* GaSb (gallium antimonide), O incorporated on the Sb sublattice, net spin 0 μB at charge +1 and 1 μB at charge 0: HSE06 (remark: one charge is never the lowest (negative U); one vibration describes it poorly; such values missed their lab check) Huang–Rhys factor S for relaxation in charge state +1 from the geometry of charge state 0 36, ħω_eff, charge state q = +1, along the +1/0 configuration coordinate 11 meV, Huang–Rhys factor S for relaxation in charge state 0 from the geometry of charge state +1 17, ħω_eff, charge state q = 0, along the +1/0 configuration coordinate 10 meV, photoluminescence linewidth at 0 K for recombination of a conduction-band electron with the defect in charge state +1 0.05 eV
* beta-silicon nitride, Hf-Mg pair ($\mathrm{Hf_{Si}}$–$\mathrm{Mg_{Si}}$), net spin 0 μB at charge 0 and 1 μB at charge -1: HSE06 (remark: one vibration describes it poorly; from an extrapolated curve; such values missed their lab check) Huang–Rhys factor S for relaxation in charge state 0 from the geometry of charge state -1 18
* GaN (gallium(III) nitride), F-Ge pair ($\mathrm{F_{N}}$–$\mathrm{Ge_{Ga}}$), net spin 0 μB at charge +3 and 1 μB at charge +2: HISS (remark: one charge is never the lowest (negative U); the pair isn't bound at some charges; one vibration describes it poorly; from an extrapolated curve; such values missed their lab check) Huang–Rhys factor S for relaxation in charge state +2 from the geometry of charge state +3 59
* α-quartz SiO2 (space group P3221), Al on Si's site next to a vacancy of O, net spin 0 μB at charge +1 and 1 μB at charge 0, in a metastable form at charge 0: HISS (remark: one charge is never the lowest (negative U); one vibration describes it poorly; such values missed their lab check) Huang–Rhys factor S for relaxation in charge state +1 from the geometry of charge state 0 60, ħω_eff, charge state q = +1, along the +1/0 configuration coordinate 27 meV, ħω_eff, charge state q = 0, along the +1/0 configuration coordinate 37 meV, emission FWHM at 0 K for hole capture in charge state 0 0.68 eV
* beta-gallium(III) oxide (space group No. 12), Na incorporated on the Ga sublattice, on the Ga site with 6 O neighbours at a mean 2.00 Å, net spin 0 μB at charge 0 and 1 μB at charge -1: HISS (remark: a lower electronic state was found; one vibration describes it poorly; such values missed their lab check) Huang–Rhys factor S for relaxation in charge state 0 from the geometry of charge state -1 34, ħω_eff, charge state q = 0, along the 0/-1 configuration coordinate 99 meV, ħω_eff, charge state q = -1, along the 0/-1 configuration coordinate 39 meV
* ordered Hf$_{0.5}$Zr$_{0.5}$O$_{2}$ (space group No. 7), Ta-H pair ($\mathrm{Ta_{Hf}}$–$\mathrm{H_{i}}$), net spin 1 μB at charge +1 and 0 μB at charge 0, in a metastable form at charge +1: HSE06 (remark: one charge is never the lowest (negative U); a lower electronic state was found; one vibration describes it poorly; such values missed their lab check) Huang–Rhys factor S for relaxation in charge state +1 from the geometry of charge state 0 30, ħω_eff, charge state q = +1, along the +1/0 configuration coordinate 79 meV, Huang–Rhys factor S for relaxation in charge state 0 from the geometry of charge state +1 48, ħω_eff, charge state q = 0, along the +1/0 configuration coordinate 61 meV
* c-indium(III) oxide, As incorporated on the O sublattice, net spin 0 μB at charge +5 and 1 μB at charge +4, in a metastable form at charge +5: HISS (remark: it has rearranged away from the named sites; one charge is never the lowest (negative U); an unsure charge correction; one vibration describes it poorly; such values missed their lab check) Huang–Rhys factor S for relaxation in charge state +5 from the geometry of charge state +4 50, ħω_eff, charge state q = +5, along the +5/+4 configuration coordinate 37 meV, ħω_eff, charge state q = +4, along the +5/+4 configuration coordinate 28 meV
* InP (indium(III) phosphide), native P interstitial, net spin 0 μB at charge +3 and 1 μB at charge +2: r2SCAN (remark: one charge is never the lowest (negative U); one vibration describes it poorly; such values missed their lab check) Huang–Rhys factor S for relaxation in charge state +3 from the geometry of charge state +2 26, ħω_eff, charge state q = +3, along the +3/+2 configuration coordinate 20 meV, Huang–Rhys factor S for relaxation in charge state +2 from the geometry of charge state +3 41, ħω_eff, charge state q = +2, along the +3/+2 configuration coordinate 16 meV, photoluminescence linewidth at 0 K for recombination of a conduction-band electron with the defect in charge state +3 0.18 eV